Y2Cu2In (P4/mbm) was studied in r2SCAN, where its L* equals 73, its color coordinate a* equals 6, its b* equals 0.00 and its C* value in CIELAB color space equals 6.